{"formula": "oxygen vacancy (V_O) in amorphous indium gallium zinc oxide with In:Ga:Zn = 2:1:2", "xc": "r²SCAN + transition-state theory", "remark": "a learned potential made the glass; not checked against measurements", "standard deviation over samples of the activation energy of the defect's diffusivity (charge +2, 100 to 400 °C) [eV]": 0.11}